## TaTiSi2As2 (P4mm)
PET-OMAD-S (machine-learned potential) results
wavenumber of the lowest-lying optical phonon at the Brillouin zone centre (negative if imaginary): 113.2 cm-1